DFT results

Task: estimate the r²SCAN+rVV10 with HSE06 band edges result for cubic TiPtSn(110)/orthorhombic BiInO₃(010).
Answer: CBM of the film relative to the substrate -0.75 eV

Q: What does DFT-HSE06 give for interstitial Ag in non-crystalline La₁₈.₁₈Si₁₈.₁₈O₆₃.₆₄ (remark: this method missed its lab check; a learned potential made the glass; often inside a band)?
A: The standard deviation of the vertical +1 → +2 trap level above the valence band edge, taken over sites is 0.12 eV.

Task: estimate the r²SCAN with HSE06 band edges result for ZnO(0001) contacted by CuTe (remark: this method failed its lab check).
Answer: Schottky barrier height for electrons -0.16 eV and Schottky barrier height for holes 2.66 eV

Task: estimate the HSE06 + spin-orbit coupling result for conduction electrons in AlPSe₄ in No. 112.
Answer: thermoelectric power (TEP) at room temperature with doping of 1e+18 per cubic centimetre -466 μV/K, thermoelectric power (TEP) at room temperature with doping of 1e+19 per cubic centimetre -272 μV/K, thermoelectric power (TEP) at room temperature with doping of 1e+20 per cubic centimetre -105 μV/K and thermoelectric power (TEP) at room temperature with doping of 1e+21 per cubic centimetre -22 μV/K

Q: What does DFT-r2SCAN give for Tl2InPu3O12 in C2?
A: The magnetization is 0.11 T.

Task: estimate the r²SCAN + spin-orbit coupling result for V₂Mn in No. 139.
Answer: orbital contribution to the Mn magnetic moment with spins oriented along the c axis 0.007 Bohr magnetons and orbital moment of Mn for a-axis magnetisation 0.007 Bohr magnetons

Task: estimate the r²SCAN + spin-orbit coupling result for CsBaMnS4 in P21/m.
Answer: orbital moment of Mn with magnetisation in the [−0.82 0 1] direction -0.003 Bohr magnetons

Task: estimate the DFT-r2SCAN result for Cl in an interstitial site at the interface between NiSi(010) and the Si(001) substrate (2D concentration of 0.84×10¹⁴ atoms per cm²) (remark: another sort of site lies lower; an idealized interface; this method failed its lab check).
Answer: segregation energy relative to bulk silicon -1.74 eV, segregation energy E_seg from the NiSi interior -3.38 eV and ΔΦBn (doped − undoped) -0.07 eV

Task: estimate the DFT-r2SCAN result for RhAu4 in I4/m.
Answer: electric field gradient Vzz at Au 1.95 ×10²¹ V/m², EFG asymmetry parameter η at the Au site 0.93, modulus of the gold nuclear quadrupole coupling e²Qq/h 25.8 MHz and highest Au NQR frequency 14.6 MHz

Task: estimate the DFT-r2SCAN result for Hf2Ir in I4/mcm.
Answer: modulus of the iridium nuclear quadrupole coupling e²Qq/h 243 MHz and highest Ir NQR frequency 122 MHz

Task: estimate the r²SCAN + spin-orbit coupling result for VPdPt in Imm2.
Answer: orbital contribution to the V magnetic moment with spins oriented along the c axis 0.058 Bohr magnetons, orbital contribution to the Pt magnetic moment with spins oriented along the c axis 0.012 Bohr magnetons, orbital moment of V with magnetisation in the [0.07 1 0] direction -0.001 Bohr magnetons, orbital moment of Pd with magnetisation in the [0.07 1 0] direction 0.003 Bohr magnetons and orbital moment of Pt with magnetisation in the [0.07 1 0] direction 0.024 Bohr magnetons

Task: estimate the DFT-r2SCAN result for the 197Au Mössbauer spectrum of ZrAgAu in P21/m.
Answer: Mössbauer quadrupole splitting of gold -0.59 mm/s, electric field gradient Vzz at Au -5.11 ×10²¹ V/m² and EFG asymmetry parameter η at the Au site 0.75

Q: What does DFT-r2SCAN give for CoPt₅ in No. 65?
A: The interband ε2 at 3 eV is 13 and the interband ε2 at 5 eV is 5.1.

Task: estimate the DFT-r2SCAN result for Y₁₂Co₆Sb in No. 204.
Answer: spin wave (SW) bandwidth WSW 331 meV

Task: estimate the r²SCAN+rVV10 shifted to the HSE06 gap result for CeBr₃ in No. 63.
Answer: static refractive index n(0) 1.91, high-frequency dielectric constant 3.64, refractive index at a wavelength of 589 nm 1.94, optical anisotropy Δn in the long-wavelength limit 0.073, 589 nm birefringence 0.078 and νd 42
In the lab, CeBr3 (P63/m) shows a refractive index of 1.9 (at 370 nm, at emission peak wavelength).

Q: What does r²SCAN shifted to the HSE06 gap give for AgV₃O₈ in No. 12?
A: The refractive index at a wavelength of 589 nm is 2.26.